Calculated properties

According to PET-OMat-S (machine-learned potential), trigonal Ge6O (space group P-31m) (remark: without LO-TO splitting) has a highest phonon wavenumber at q = 0 (without LO–TO splitting) of 160 cm^-1.

According to SevenNet-l3i5 (machine-learned potential), orthorhombic HfAl2PbO6 (space group Amm2) (remark: without LO-TO splitting) has a highest phonon wavenumber at q = 0 (without LO–TO splitting) of 757 cm^-1.